Compound  Space group  System  Theory  Remark  Result
tetragonal Al₂MoTi₃  P4/mmm  under 8 GPa  PBEsol+DMFT  -  maximum long-time d-shell magnetic moment in the paramagnetic phase 0.220 μB; maximum instantaneous local moment of a d shell 1.716 μB; quasiparticle mass renormalisation 1.176
trigonal Al₂As₆BIn₃  P3m1  -  optPBE-vdW  -  mean atomic volume 25.2 Å^3/atom
YRu  R-3m  -  r²SCAN  -  longitudinal sound velocity vl (polycrystalline) 4.160 km s⁻¹; polycrystalline shear wave velocity 1.805 km s⁻¹; Debye temperature (elastic) 222.4 K
tetragonal ordered Cd₀.₂Zn₀.₈O  I4/mmm  -  GGA-PBEsol  -  formation energy -1.27 eV atom⁻¹
MgCd2Zn3S6  P3m1  +1% biaxial strain in the (11-20) plane  GGA-PBEsol  -  calculated minimum direct band gap 1.307 eV
cubic Ru₃Si  Fm3̄m  -  MACE-MPA-0 (machine-learned potential)  doubtful: the cell is unstable against strain in DFT  C11 241.5 GPa; C12 303.1 GPa; C44 62.09 GPa
BeCd6Te7  R3  -  LDA  doubtful: it includes the strain energy of another functional's geometry  formation energy -0.32 eV atom⁻¹
Rh3Al3Si  R-3m  -  GGA-PBEsol  -  mean atomic volume 14.4 Å^3/atom
tetragonal ordered SrZr₀.₅Ti₀.₅O₃  P4/mmm  -  LDA+U  -  mean atomic volume 12.8 Å^3/atom
orthorhombic LaMg₄Zn  Pmma  -  v2-sregTM  -  near-Fermi-level density of states (DOS, window half-width ≈ 0.4 eV) 0.536 states/eV per atom
tetragonal AgAu₅P  P4/mmm  at the lattice parameters of MgAu₅P  PET-OMat-S (machine-learned potential)  -  bulk modulus B 111 GPa
triclinic Au₂Nb₃V  P1̄  -  PET-OMAD-S (machine-learned potential)  -  formation energy -0.08 eV atom⁻¹